First-principles data

Formula, Space group, Method, Result
monoclinic In₁₈WN₂₀(110) surface, "P2₁/m, monoclinic", r2SCAN, surface energy per unit area 1.45 J/m²
AcGaAs2, Pnma, HSE06, calculated min. direct gap 1.01 eV; mass density 6.85 g/cm³
Sn2SF2, I4/mmm, HSE06, calculated min. direct gap 0.58 eV
tetragonal HfPd₅Tl₂, "I4/mmm, tetragonal", r2SCAN, volume 19.4 Å³ per atom